- 4H-SiC (space group P63mc), Hf on C's site, 4H polytype, hexagonal (h) C site, neutral, Hf relaxed off the site, like an interstitial beside a vacancy, 1e20 defects/cm³, averaged over directions: r2SCAN + T-matrix and Boltzmann transport (remark: this method missed its lab check) lattice thermal conductivity (T = 300 K, boundary mean free path Λ$_{b}$ = 20 nm) 21.0 W/m-K, lattice thermal conductivity (T = 300 K, boundary mean free path Λ$_{b}$ = 100 nm) 38.2 W/m-K, lattice thermal conductivity (T = 300 K, boundary mean free path Λ$_{b}$ = 1000 nm) 54.5 W/m-K